Formula  Case  Method  Remark  Energy per atom relative to the bulk metal [eV]  Binding energy per atom against free atoms (positive if bound) [eV]  Energy to split into adsorbed clusters of 2 and 2 atoms [eV]
a 4-atom Au cluster on Si(111), with one CH3 on each top Si atom  lowest form found, unreacted with the surface  r²SCAN+rVV10  this method missed its lab check; may include a change of the surface itself; rests on an intact structure that is metastable against reacting with the surface  1.82  2.00  1.37